Q: What does DFT-LDA give for a (001)-oriented surface of B20-type MnGe (9.2 Å thick film)?
A: The surface energy is 1.90 J/m2.

Q: What does r2SCAN+D3(BJ) give for a two-dimensional structure of monoclinic WMoS₂Se₂ (Cm) (5-layer)?
A: The hole mass (harmonic mean over directions) is 0.819 m_e.

Q: What does DFT (PBE) give for a (11-20)-oriented surface of hexagonal HfZrN₂ (P-6m2) (7.9 Å thick film)?
A: The density of states within about 0.2 eV of the Fermi level is 0.531 states/eV per atom.

Q: What does DFT (PBEsol) give for a (11-20)-oriented surface of trigonal Ti₂ZrCN₂ (P3m1) (4.6 Å thick film)?
A: The work function is 3.47 eV.